PBE+D3(BJ) predicts that Zn2PBr in R3m has a ΔE_f of -0.41 eV/atom. PBEsol gives Si substituting for Mg in hcp Mg in P63/mmc (2.78% Si) a N(E) within ~0.4 eV of E_F of 0.388 states/eV per atom.